First-principles data

reaction SiH3CH3* → CH3* + SiH3* on Si-terminated CoSi2(111) precovered with 1.3 iPr-amd per nm², 1.49 nm² cell, iPr-amd: N,N'-diisopropylacetamidinate | rev-vdW-DF2 | transition-state C–Si bond length for the bond being broken 2.30 Å | magnitude of the imaginary vibrational wavenumber at the saddle point, slab kept rigid 255 1/cm | total net Bader charge of the adsorbed species in the TS geometry -0.30 e | ΔZPE‡ (forward) -0.03 eV
bond cleavage in SiCl2CH3* to yield CH3* and SiCl2* on the Si-terminated HfSi(210) slab (bulk cell with b < c < a) | rev-vdW-DF2 | transition-state C–Si bond length for the bond being broken 3.03 Å | magnitude of the imaginary vibrational wavenumber at the saddle point, slab kept rigid 83 1/cm | total net Bader charge of the adsorbed species in the TS geometry -0.92 e | ΔZPE‡ (forward) -0.07 eV